Calculated properties

When Si–Si bond breaking by F⁻ attack on Si(SiH₃)(OH)₂-SiH₃ in water (cluster model for Si) (with 4 extra explicit water molecules and 1 M etchant, via an associative route) is calculated with DLPNO-CCSD(T)/CBS//B3LYP-D4 plus ωB97M-V/SMD solvation (remark: this method missed its lab check), the Gibbs energy of activation at 25 °C taken as the largest increase from the reactants or any preceding minimum is 45.5 kJ/mol and the decadic logarithm of the Eyring–Polanyi rate per bond in s⁻¹ at 25 °C with etchant at 1 mol dm⁻³ is 4.8.
When the reaction Si-N-H* + BCl3 → Si-N-BCl2* + HCl (next cycle's ligand exchange; following N-H* + SiCl4 → N-SiCl3* + HCl and then N-SiCl3* + NH3 → N-SiCl2(NH2)* + HCl and then N-SiCl2(NH2)* + NH3 → N-SiCl(NH2)2* + HCl and then N-SiCl(NH2)2* + NH3 → N-Si(NH2)3* + HCl; the grafted Si is bonded to one NH of the surface) on β-Si₃N₄(0001) functionalized with 6.0 NH₂ and 6.0 NH per square nanometer (lateral cell size 1.50 nm²) is calculated with HSE06-D3(BJ)//r2SCAN+rVV10 with a CCSD(T) cluster correction (remark: not checked against measurements), the energy change on reactant adsorption (adsorbed minus separated) is -1.82 eV, the E_rxn (non-interacting reactants to non-interacting products) is -0.71 eV, the pre-desorption reaction energy E_rxn (vs. separated reactants) is -0.96 eV and the energy of desorption of the volatile reaction product is 0.24 eV.
When an intermediate of the gas-phase ligand exchange NiCp(NO) + AlH3 → NiH(NO) + AlH2Cp (singlet, with both the old and the new bonds) is calculated with ωB97M-V//ωB97X-D3(BJ) (remark: not checked against measurements; spin-contaminated), the enthalpy change from the free reactants at 298 K is -39.5 kJ/mol.
When H₂ on the Si-terminated RhSi(011) surface (MnP type, axes b < a < c) with a precoverage of 15.2 H per nm² (lateral cell area: 1.58 nm²) is calculated with rev-vdW-DF2 (remark: this method missed its lab check on clean surfaces), the surface binding energy of the adsorbate, Eb (negative if bound) is -0.06 eV and the ΔE_ads relative to the clean surface (positive = weaker adsorption) is -0.01 eV.
We ran r2SCAN+rVV10//rev-vdW-DF2 on the reaction HI* → H* + I* on Rh(111) precovered with 2.5 Me-amd per nm² (1.57 nm² cell, Me-amd: N,N'-dimethylacetamidinate) (remark: not checked against measurements; the slab's lower magnetic state isn't used) and found that its surface reaction energy ΔE, each adsorbate in its own cell is -2.28 eV.
We ran optB88-vdW//rev-vdW-DF2 on *SiH₃CH₃ decomposition to *CH₃ + *SiH₃ over the Si-terminated (111) facet of CoSi₂ already covered by 5.4 Co adatoms per nm² (lateral cell area: 1.12 nm²) (remark: the same calculation in rev-vdW-DF2 missed its lab check on clean surfaces' barriers; an adsorbed state may be short-lived; it may split as it lands; only an estimate, as no saddle converged) and found that its energy barrier for the surface reaction from the adsorbed initial state is 0.81 eV.
We ran RPBE//rev-vdW-DF2 on CH₃CH₂OH adsorbed on Ru(0001) precovered with trimethylenemethane at 2.9 per nm² (1.02 nm² cell, tmm: trimethylenemethane) (remark: the same calculation in rev-vdW-DF2 missed its lab check on clean surfaces) and found that its surface binding energy of the adsorbate, Eb (negative if bound) is 0.09 eV.
When the IrO₂/o-HfO₂/IrO₂ stack in short circuit ((001)-oriented Pca2_1 film, O-terminated (100) electrodes) (8 cation planes thick, rutile IrO2 strained to fit the film, abrupt single-domain model, polarization counted from cubic fluorite, polarized from bottom to top, with one O moved from the film's outermost layer into the electrode at the top interface, one per 79 Å², neutral cell, planes counted from the interface that the polarization points away from) is calculated with r2SCAN+rVV10 (remark: not checked against measurements; the electrode is strained by up to 5.1%; the film became distorted at an interface), the avg. cation Bader charge, cation plane no. 7 is 2.65 e and the avg. cation Bader charge, cation plane no. 8 is 2.59 e.